Computed values

ordered In0.75Al0.25P in R3m
functional: GFN1-xTB (tight binding)
volume: 25.1 Å³ per atom

ordered In0.25Ga0.25Al0.5Sb0.5As0.5 in Cm
functional: r2SCAN
formation energy: -0.05 eV per atom

Cu2ZnAl in Fm-3m, on the lattice of Ir2ZnAl
functional: HSEsol
calculated band gap: 0.00 eV

ordered YIn1.5Ga1.5P4 in P3m1
functional: r2SCAN
formation energy: -0.59 eV per atom